Calculated properties

Task: estimate the HISS result for a V_N–H pair near the Al₂O₃/GaN(0001) heterointerface (6.2 Å into the GaN from its (0001̄) nitrogen-face interface with Al₂O₃ (interface 2)) (remark: one site in one model; a metastable level in HSE06; the passivant doesn't stay bonded at the defect; the same calculation in HSE06 missed its lab check).
Answer: +2/+1 trap level above the GaN valence band edge 2.90 eV

Task: estimate the HSE06 result for Se-substituted polar orthorhombic Hf₀.₅Zr₀.₅O₂ (Pca2_1) with Se on 1.56% of the anion sites (zero stress, one Hf₁₆Zr₁₆O₆₃Se special quasirandom structure (SQS)).
Answer: ε_r^S (static, mean) 23.5, low-frequency dielectric constant along [100], the long axis, at constant strain 20.8, static dielectric constant along b at fixed strain 25.1 and static relative permittivity ε_r along the polar c-axis at constant strain 24.5

Task: estimate the HSE06-D3(BJ)//r2SCAN+rVV10 result for the reaction N-Si(SiCl3)Cl2* + NH2 → N-Si(SiCl3)Cl(NH2)* + Cl (ligand's substitution by a radical; following N-H* + Si2Cl6 → N-Si(SiCl3)Cl2* + HCl; the grafted Si is bonded to one NH of the surface; SiCl3 = trichlorosilyl) on β-Si₃N₄(0001) surface with 6.0 NH₂/nm² and 6.0 NH/nm² (1.50 nm² surface cell) (remark: not checked against measurements; a barrierless path may exist).
Answer: E_act, referenced to the start of the path 0.47 eV and barrier height measured from the separated reactants 0.25 eV

Task: estimate the ωB97X-D3(BJ) result for the reactant complex of the gas-phase ligand exchange W(CH3)3Cl3 + Al(CH3)3 → W(CH3)4Cl2 + Al(CH3)2Cl (singlet).
Answer: W–Cl distance (bond broken in the reaction) 2.40 Å, W–Cl Mayer BO (bond cleaved in the reaction) 0.80, Al–C distance (bond broken in the reaction) 1.98 Å, Al–C Mayer BO (bond cleaved in the reaction) 1.00, d(W–C) for the bond formed by the reaction 3.90 Å and Mayer bond order (MBO) of the W–C bond created during the reaction 0.05

Task: estimate the RPBE//rev-vdW-DF2 result for the reaction Ni(CH2CHCH2)(Cp)* → Ni(CH2CHCH2)* + (Cp)* on Ni-terminated δ-Ni2Si(100) (axes b < a < c) precovered with 13.4 Si per nm² (1.05 nm² surface supercell) (remark: DFT didn't follow the whole path; it binds differently on the clean surface).
Answer: ΔE_TS relative to the clean surface (gas-phase reference for both) 0.68 eV

Task: estimate the r2SCAN+rVV10 result for a bilayer of GaSe-type GaInS2 (S-Ga-In-S from the bottom) on PtSe2 with its upper layer shifted 7/12 of the cell's long diagonal from AbC CbbC stacking (sites lettered from the bottom, anions in capitals, strained to a common lattice, AbC AccA is at 1/3) (remark: not checked against measurements).
Answer: energy relative to AbC AccA stacking 8.22 meV per unit cell, vertical distance between the nearest atomic planes of adjacent layers 3.177 Å and electrostatic potential jump from the vacuum below to the vacuum above -344.8 mV

Task: estimate the rev-vdW-DF2 result for Cl elimination, SiCl₃OCH(CH₂N(CH₃)₂)(CH₃)* → SiCl₂OCH(CH₂N(CH₃)₂)(CH₃)* + Cl*, on Ni/Si-terminated NiSi(010) (b < a < c axis convention) (remark: not checked against measurements; the surface itself rearranges).
Answer: reaction energy E_rxn, non-interacting separate adsorbates -1.37 eV

Q: What does HSE06 on r2SCAN geometries give for an O atom (neighbours In at 2.08 Å (which has 4 O), Ga at 2.10 Å (4 O), Ga at 2.15 Å (5 O), In at 2.24 Å (6 O); 2.33 Å from the defect) at an O vacancy with one H 3.6 Å away (charge 0; as H on metal; the missing O was bonded to 1 In, 1 Ga and 1 Zn; the metals nearest to the vacant site are In at 1.9 Å, In at 2.0 Å, In at 2.1 Å, In at 3.3 Å and In at 3.8 Å) in amorphous In-Ga-Zn-O (In:Ga:Zn = 2:1:2) (remark: a learned potential made the glass; this form is never the stable one in HSE06)?
A: The s-projected atomic spin population (PAW sphere) is 0.004 electrons and the α minus β p-electron population in the atom's PAW sphere is 0.065 electrons.